| Compound | Space group | System | Theory | Result |
|---|---|---|---|---|
| Cu1 O4 Sn3 | No. 160 | at 1 GPa | DFT (LDA) | net moment 0.00 μB/atom |
| Ge15 Si1 | No. 156 | +2.4% biaxial strain in the (0001) plane | GFN1-xTB (tight binding) | energy relative to the unstrained cell 11.55 meV/atom; mean in-plane stress, positive in tension 3.026 GPa |